Crystal, Symmetry, Case, Functional, Remark, Total spin moment ms of the cell [μB], Highest spin moment of any atom [μB]
rhombohedral ordered In₀.₂Al₀.₈P₀.₆As₀.₄, "R3m, no. 160", "neutral vacancy on the Al sublattice (site 1 of 4), 40-atom supercell", DFT-r2SCAN, "doubtful: the moment doesn't fit the electron count, so bands are partly filled on this k-mesh", 1.224, 0.156